Task: estimate the HSE result for a neutral scandium vacancy in monoclinic La2 Sc1 Y1 (space group Cm) (36-atom cell, from the pure elements) (remark: doubtful: it includes the strain energy of another functional's geometry).
Answer: formation energy 1.06 eV

Task: estimate the HISS result for a (100) slab of Ga4 La1 Ti2 (about 14 Å thick (on the ordered crystal's own axes)).
Answer: work function 4.47 eV

Q: What does r2SCAN+rVV10 give for iron substituting for niobium in cubic Ir3 Nb1 (space group Pm-3m) (1 in 8)?
A: The density of states within about 0.4 eV of the Fermi level is 0.455 states/eV per atom, the spin polarisation near the Fermi level is 5.84 %, the net spin moment of the cell is 4.477 μB and the largest spin moment on one atom is 3.528 μB.

Task: estimate the HSE12 result for a neutral strontium vacancy in tetragonal Ge1 Rh1 Si2 Sr1 (space group I4mm) (25-atom cell).
Answer: density of states within about 0.4 eV of the Fermi level 0.336 states/eV per atom

Q: What does OFR2 give for tetragonal Al4 Co1 Pt1 Ru2 (space group P4/mmm)?
A: The density of states within about 0.4 eV of the Fermi level is 0.430 states/eV per atom.

Q: What does GGA-PBEsol give for neutral antisite tantalum on the niobium sublattice in monoclinic Nb1 O5 Ta1 (space group P2/m) (28-atom cell, from the pure elements) (remark: doubtful: the cell isn't fully relaxed)?
A: The formation energy is -0.70 eV.

Q: What does LDA give for an orthorhombic Co1 Hf1 Si1(001) slab (space group Pnma) (7.0 Å film)?
A: The work function is 3.99 eV.

Q: What does r2SCAN0 give for a neutral phosphorus vacancy (site 2 of 4) in monoclinic Al1 In1 P1 Sb1 (space group Cm) (32-atom cell) (remark: doubtful: a hybrid seldom loses a moment, so this one has probably kept a false state from its start)?
A: The calculated widest gap near the Fermi level is 0.298 eV, the calculated gap between filled and empty levels is 0.000 eV, the net spin moment of the cell is 0.000 μB and the largest spin moment on one atom is 0.000 μB.

Task: estimate the r²SCAN result for tetragonal Al2 La1 Si1 Zn1 (space group I4mm).
Answer: density of states within about 0.4 eV of the Fermi level 0.429 states/eV per atom

Task: estimate the HSE result for a tetragonal Ac2 H4 S2 Sr1(100) slab (space group I4/mmm) (8.3 Å film).
Answer: distance between the film's outermost nuclei 6.566 Å and shortest distance between two atoms 2.424 Å

Task: estimate the r²SCAN result for a tetragonal Al4 Cu1 Ni2 Pt1(110) slab (space group P4mm) (4.1 Å film).
Answer: surface energy 1.47 J/m2

Task: estimate the HSE result for rhombohedral O12 U1 Y6 (space group R-3).
Answer: calculated widest gap near the Fermi level 3.771 eV and calculated gap between filled and empty levels 3.771 eV